Calculations on Ta at the Σ27 (115)[1-10] symmetric tilt grain boundary in fcc Cu (substituting for Cu, 3.01 solute atoms per nm²) with r2SCAN (remark: may depend on the cell's size) yield a shortest Ta-Ta distance of 2.53 Å, a shortest Ta-Cu distance of 2.66 Å, a Bader charge of the Ta solute of 0.83 e and an expansion normal to the boundary, relative to the clean one of 0.14 Å.